Simulation summary

Sn$_2$Si$_3$Ge$_5$ (Imm2), uniaxial strain ∥ [010]: +1.5% | SevenNet-0 (machine-learned potential) | strain energy per atom 0.721 meV atom⁻¹ | uniaxial normal stress (compression negative) 0.642 GPa
AgScS$_2$ (R3m), [0001]–[11$\bar{2}$0] shear strain: +3% | PET-OMAD-S (machine-learned potential) | strain energy per atom 0.910 meV atom⁻¹ | shear stress 0.443 GPa